When a C atom (in C4H10N; bonded to 2 H, N and C; one of 2 alike) of the adsorbed product of the step SiH2(NEt2)2 → SiH2(NEt2)* + NEt2* on clean (-111) face of HfO2 in the monoclinic phase (coverage 0.76 per nm²) is calculated with PBEsol ΔSCF on r2SCAN+rVV10 geometries (remark: not checked against measurements; the product may have lower forms), the C 1s binding energy shift relative to the C bonded to 2 H, N and C in SiH2(NEt2)2 vapor is -1.29 eV.
When the aqueous cleavage of the Si-O bond of Si-OH at a corner of the cube Si8O12, whose other corners bear H (a cluster model of SiO2) by water (helped by H3PO4) (3 further explicit waters, etchant at 1 mol/L, associative path) is calculated with ωB97M-V/C-PCM//B3LYP-D4 (remark: this method missed its lab check; a structure keeps a stray imaginary mode), the relative Gibbs energy of the intermediate adduct (25 °C, separated reactants taken as zero) is 61.1 kJ/mol.
We ran r²SCAN on a Zn atom (bonded to 4 O; 2.95 Å from the defect) at an O vacancy holding one H (charge -1; as H on metal; the missing O was bonded to 3 In; nearest metals In at 1.9 Å, In at 2.0 Å, In at 2.7 Å, Zn at 3.0 Å and Zn at 3.1 Å) in amorphous indium zinc oxide with an atomic In:Zn ratio of 2:1 (remark: such values missed their lab check; a learned potential made the glass; it may ionize in a larger cell; metals trap two of the electrons, and in HSE06 such forms are almost never as stable as charge +1) and found that its zinc-67 quadrupolar coupling C_Q is -15.9 MHz and its electric field gradient asymmetry parameter is 0.23.
We ran DD-RSH-CAM on the Br_{N} defect in c-BN and found that its photoluminescence linewidth at 300 K for recombination of a valence-band hole with the defect in charge state +1 is 0.83 eV.
When Ga on Al's site next to Si on Al's site in α-Al2O3 (space group R-3c) (charge 0, spin 1/2, about C3 symmetry, nucleus: O with 4 Al at 1.82 to 2.02 Å, 4.17 Å from the atom with the most spin, mean of 3 alike) is calculated with DD-PBE0 on HSE06 geometries (remark: this charge is never the stable one; the sign means little, as η is near 1), the CQ(¹⁷O) is 2.19 MHz.
We ran ωB97X-D3(BJ) on gaseous P(NH2)(NHtBu)2 (name: aminobis(tert-butylamino)phosphine) and found that its Hirshfeld charge on P is 0.21 e, its Hirshfeld fragment charge of the amide (NH2) ligand is -0.08 e and its Hirshfeld charge on each tert-butylamido ligand is -0.06 e.
When an H atom (of a hydroxyl; nearest O at 0.971 and 2.50 Å; its O has Zn at 1.99 Å (which has 4 O), Zn at 2.01 Å (4 O), Zn at 2.04 Å (4 O)) at interstitial H (charge +1; as a hydroxyl; nearest metals Zn at 2.5 Å, Zn at 2.5 Å, Zn at 2.6 Å, Ga at 3.1 Å and In at 3.6 Å) in a-In–Ga–Zn–O with cation ratio In:Ga:Zn = 1:3:6 is calculated with r²SCAN (remark: such values missed their lab check, which had only other elements; a learned potential made the glass; includes a lasting rearrangement of the glass), the nuclear quadrupole coupling constant C_Q of ²H is 0.283 MHz and the electric field gradient asymmetry parameter is 0.03.
We ran r²SCAN on Zr dopant on the Si lattice site at the positive (interstitial) Frank partial in Si (space group No. 227) (Burgers vector 1/3⟨111⟩, line along ⟨110⟩, fault plane (111), core structure: 5/7 ring, with every atom fourfold, one defect per 15.4 Å of line) and found that its shortest interatomic distance from Zr in the bulk crystal (charge state 0) is 2.54 Å, its Lowdin charge of Zr, bulk defect in charge state 0 is 0.62 e and its bulk defect relaxation volume (q = 0) is 6.6 Å³.
When Hf on Y's site in cubic Y2O3 (space group Ia-3) (on the Y site with 6 O neighbours at a mean 2.28 Å, net spin 0 μB at charge +1 and 1 μB at charge 0, in a metastable form at charge +1) is calculated with r²SCAN (remark: the host also self-traps holes; such barriers missed their lab check, and real ones can be far lower), the classical thermal barrier for hole capture from the 1D configuration-coordinate model, starting charge state 0 is 2.11 eV.
When SiGe:Cd (F-43m, N_Cd = 7.3×10²⁰ cm⁻³, 3.12% of Ge sites) (ordered alloy, periodic array of neutral dopants, at the undoped r2SCAN lattice, no spin-orbit coupling) is calculated with LAK on r2SCAN geometries (remark: not checked against measurements; its carriers are neither clearly free nor bound), the conduction valley offset ΔEL from the band edge (undoped host) is 0.451 eV and the doping-induced change in the conduction valley offset EL − Ec is 0.014 eV.
We ran LAK with a full core hole on r2SCAN geometries on an O atom (neighbours Zn at 1.92 Å (which has 4 O), Zn at 2.08 Å (4 O), In at 2.16 Å (5 O), In at 2.28 Å (5 O); 3.24 Å from the defect) at an O vacancy (charge +2; the missing O was bonded to 1 In, 1 Ga and 1 Zn; nearest metals In at 2.6 Å, Zn at 2.7 Å, Zn at 2.8 Å, Ga at 2.9 Å and In at 3.1 Å) in amorphous InGaZnO4 (cooled at 270 K/ps) (1 eV broadening, energy scale calibrated to ZnO's measured peak) (remark: such values missed their lab check; a learned potential made the glass; includes a lasting rearrangement of the glass) and found that its oxygen K-edge XAS onset (0.25 Mb cross-section threshold) is 531.53 eV, its center of mass of the O K-edge XAS spectrum between 528 and 548 eV is 538.30 eV, its O K-edge XANES peak energy (peak 1 of 3) is 534.0 eV, its E_peak (O K-edge XAS, 2nd of 3 peaks) is 537.6 eV and its oxygen K-edge NEXAFS peak position (3rd peak out of 3) is 546.0 eV.
We ran r2SCAN+rVV10//rev-vdW-DF2 on the reaction chd* → cyclo[CH2CHCHCHCHCH]* + H* on Rh(111) precovered with 1.9 (Cp) per nm² (1.57 nm² cell, chd: 1,3-cyclohexadiene) (remark: the same calculation in rev-vdW-DF2 missed its lab check on clean surfaces' barriers; the slab's lower magnetic state isn't used) and found that its reaction barrier measured from the adsorbed reactant is 0.32 eV.